First-principles data

Crystal & Case & Method & Remark & Result \\
\hline
freestanding (001)-oriented tetragonal Hf0.5Zr0.5O2 (P42/nmc) thin film with a thickness of 6 cation layers & 1 HF adsorbed on each side of the slab per 26 Å² cell, Hf and Zr on alternating planes, indexed to a 3.6 × 3.6 × 5.2 Å bulk cell & r²SCAN+rVV10 & not checked against measurements; the film left that phase as it relaxed, and what it became depends on the search & excess energy per surface area (mean of both faces, relative to the crystal and free HF at 0 K) 0.055 J/m²; energy relative to the bulk monoclinic (P21/c) phase and free HF at 0 K 109.1 meV per cation; energy change from the bare film (per HF taken up, negative if favorable) -2.636 eV \\
a free-standing (101) film of 8 cation layers cut from polar orthorhombic (Pca21) ZrO2 & polar axis c, with 3 × (O replaced by 2 F) on each face per 37 Å² cell & one-shot HSE06 on r²SCAN+rVV10 orbitals and geometries & not checked against measurements; includes the effect of the field from its faces' net charge; it may have no barrier to the lower form; only metastable & excess energy per surface area (mean of both faces, relative to the crystal and free HF and H2O at 0 K) -0.773 J/m²; energy relative to the bulk monoclinic (P21/c) phase and free HF and H2O at 0 K -161.3 meV per cation; energy change from the bare film (per O replaced by 2 F, taking up HF and giving off H2O, negative if favorable) -1.970 eV \\
free-standing (001) slab of antipolar orthorhombic (Pbca) HfO2 with 2 cation layers & orientation given in the axes of a 10.0 × 5.2 × 5.0 Å cell, both faces clean & HSE06 on r²SCAN+rVV10 geometries & not checked against measurements; the film left that phase as it relaxed, and what it became depends on the search & excess energy per surface area (mean of both faces, relative to the crystal) 1.277 J/m²; energy relative to the bulk monoclinic (P21/c) phase 1094.7 meV per cation; magnitude of the difference between its faces' vacuum levels 0.00 eV \\